Computed values

* alpha-Si3N4 in P31c, Ta on Si's site, on the 6c site with 4 N neighbours at a mean 1.74 Å, in the growth that favours it most, with chemical potentials relative to the elements of -1.67 eV for Ta and -1.6 eV for Si: r²SCAN with HSE06 band edges (remark: not checked against measurements) formation energy in the +1 charge state with the Fermi level at the valence band maximum -0.73 eV, formation energy in the 0 charge state with the Fermi level at the valence band maximum 2.87 eV, formation energy in the -1 charge state with the Fermi level at the valence band maximum 7.44 eV, formation energy in the -2 charge state with the Fermi level at the valence band maximum 12.90 eV, formation energy with the Fermi level at midgap 2.34 eV
* interstitial C in a stack of monoclinic HfO2(010) between TiN(001) electrodes, 2.1 Å from the electrode's outer plane at interface 1, 9.4×10¹³ per cm²: DFT-PBEsol (remark: one site in one model; the defect moves or rebonds away from this site; includes another atom's leaving its site; includes a wider rearrangement of the stack; only its sign was checked against measurements) electron barrier shift (positive for an increase in effective work function) 0.82 eV
* amorphous In-Ga-Zn oxide (In:Ga:Zn = 1:3:2), O atom (neighbours Ga at 1.85 Å (which has 4 O), Zn at 2.05 Å (5 O), In at 2.19 Å (4 O), In at 2.39 Å (6 O); 2.62 Å from the defect) at interstitial H (charge -1; as H on metal; nearest metals In at 1.8 Å, Zn at 2.0 Å, In at 2.8 Å, Ga at 2.9 Å and Zn at 3.2 Å): DFT (r2SCAN) (remark: not checked against measurements; a learned potential made the glass; usually not the lowest form at this charge; without the cell's charged background, about 0.2 eV higher per unit of positive charge; with the core hole its sign may differ) O 1s XPS binding energy shift (initial-state approximation) referenced to the mean of all O sites in the defect-free film -0.29 eV, O 1s BE shift (initial state only, same atom, defective minus pristine) -0.35 eV
* reaction SiH3N(CH3)2* → N(CH3)2* + SiH3* on Si-terminated IrSi(011) (axes b < a < c) precovered with 3.8 PF3 per nm², periodic surface cell of 1.57 square nanometres: harmonic transition-state theory on RPBE//rev-vdW-DF2 (remark: only an estimate, as no saddle converged; may be too fast, as any rise to the separated fragments isn't counted) log10 of the reactive sticking coefficient at 300 °C, neglecting site blocking by the layer -24.0
* the gas-phase reaction Be(OEt)2 → BeH(OEt) + MeCHO: ωB97M(2)//PBE0-D3(BJ) (remark: not checked against measurements) enthalpy of reaction at 298 K 192.3 kJ/mol
* 1.56 at.% P-substituted Ge (Fd-3m, impurity density 6.8×10²⁰ cm⁻³), periodic neutral impurities, r2SCAN lattice of the undoped host, spin-orbit coupling neglected, conduction band minimum taken at the L point: LAK on r²SCAN geometries (remark: not checked against measurements; the sampled k-points may miss some valleys) Fermi level referenced to the CBM in the charged, jellium-compensated undoped cell with as many conduction electrons 0.374 eV
* interstitial oxygen in amorphous gallium zinc oxide (Ga:Zn = 1:2), site whose q = 0 relaxed structure is a peroxide, cation distances 1.95 Å (Ga), 2.07 Å (Zn) and 2.25 Å (Zn) for one O, 2.07 and 2.09 Å (both Zn) for the other, n-type limit with E_F at the CBM, ½O2 reservoir: HISS (remark: a learned potential made the glass; not checked against measurements, and a related check on crystals missed; a single hole may be bound too weakly; one site in one model) charged-state formation energy (q = -1) -1.00 eV
* amorphous Ta2O5 with 4.7 OH per nm², reaction O-H* + MoO2Cl2 → O-MoO2Cl* + HCl at a full inhibitor layer of butanethiol (bound by BuSH + OH* → C4H9S* + H2O; 3.1 per nm²), less one molecule per cell,, 1.27 nm² cell, gas at 10 Pa: transition-state theory on rev-vdW-DF2//r²SCAN+rVV10 (remark: not checked against measurements; an unconfirmed saddle; one patch of a glass that a learned potential made; the separated products may be too high; the slab has a lower form; with estimated vibrations) log10 of the net rate per site in s⁻¹ at 250 °C, ignoring competing reactions 1.9, log10 of the net rate per site in s⁻¹ at 400 °C, ignoring competing reactions 1.3, log10 of the net rate per site in s⁻¹ at 550 °C, ignoring competing reactions 1.1
* amorphous Al2O3 surface with OH at an areal density of 7.2 nm⁻², C atom (bonded to 3 H and N; one of 2 alike) of intact adsorbed HNMe2, adsorbed at a surface density of 0.90 × 10¹⁴ per cm²: r²SCAN on r²SCAN+rVV10 geometries (remark: one small patch, and a learned potential made the glass; the surface is metastable, as it has a lower form) Bader atomic charge q(C) in the electronic ground state 0.24 e, C Bader charge (core-hole state, incl. hole charge) -0.80 e, screening electrons gained by the adsorbate with the core hole (Bader count, which overstates charge transfer) 0.09, difference between the highest and lowest initial-state C 1s shifts of like atoms 0.06 eV
* the reaction RhF6(g) + 2 NH3(g) → Rh(s) + N2(g) + 6 HF(g): rev-vdW-DF2 (remark: this method missed its lab check, putting depositions too far uphill) ΔE_elec of reaction -5.61 eV, reaction Gibbs energy at 200 °C with all gaseous species at partial pressures of 1 bar -8.51 eV, reaction Gibbs energy at 300 °C with all gaseous species at partial pressures of 1 bar -9.06 eV, reaction Gibbs energy at 400 °C with all gaseous species at partial pressures of 1 bar -9.62 eV
* ScAuAl in P-62c, r2SCAN lattice parameters and atomic positions: LAK a-axis ρ₀λ figure of merit in the constant-mean-free-path approximation 40.9 ×10⁻¹⁶ Ω m², c-axis ρ₀λ figure of merit in the constant-mean-free-path approximation 15.8 ×10⁻¹⁶ Ω m², ratio λ/⟨σ⟩ of mean free path to direction-averaged conductivity (constant λ) 26.7 ×10⁻¹⁶ Ω m²
* the reaction SiHCH3* → SiCH3* + H* on Co/Si-terminated CoSi2(110): optB88-vdW//rev-vdW-DF2 (remark: not checked against measurements) reaction energy at infinite separation of the adsorbed species -0.24 eV
* Al2SiO5 on GaN(0001), model's 24 O atoms bonded to two Al and one Si in the amorphous Al2SiO5 in a stack: PBEsol on HSE06 geometries (remark: atoms' shifts narrowly missed their lab check; one small model of the interface) average initial-state O 1s core-level shift relative to the mean binding energy inside the amorphous Al2SiO5 0.42 eV, lowest initial-state O 1s BE shift with respect to the average line position inside the a-Al2SiO5 -0.31 eV, maximum O 1s binding-energy shift in the initial-state approximation, referenced to the mean in the amorphous Al2SiO5 interior 0.97 eV
* reaction CHC* → CH* + C* on Si-terminated hexagonal MoSi2(10-11): harmonic transition-state theory on r²SCAN+rVV10//rev-vdW-DF2 (remark: the same calculation in rev-vdW-DF2 missed its lab check on barriers) 200 °C forward rate constant, log10(k/s⁻¹) -8.9, 300 °C forward rate constant, log10(k/s⁻¹) -5.0, 400 °C forward rate constant, log10(k/s⁻¹) -2.2, log10 of the backward rate constant in site⁻¹ s⁻¹ at 300 °C and unit coverages -4.5
* adsorbate-free Si(001)-(2x1), band of the rock of SiH2 bonded to Si (mixed with the wag of SiH2 bonded to Si; one mode per cell) at the reacting site after the step Si2H6(g) → Si2H5* + H* (at the two atoms of one dimer (bare Si and bare Ge)), slab model with a cell area of 2.4 nm²: r²SCAN+rVV10 (remark: the product may have lower forms) band composition (share of the assigned motion) 48 %
* elementary step CH3NH2* + * → CH2NH2* + H* on Ru(0001): harmonic transition-state theory on rev-vdW-DF2 (remark: this method missed its lab check on barriers) 200 °C forward rate constant, log10(k/s⁻¹) 6.4, 300 °C forward rate constant, log10(k/s⁻¹) 7.4, 400 °C forward rate constant, log10(k/s⁻¹) 8.1, log10 of the backward rate constant in site⁻¹ s⁻¹ at 300 °C and unit coverages 5.2, log10 of the reaction probability per gas-surface collision at 300 °C 0.0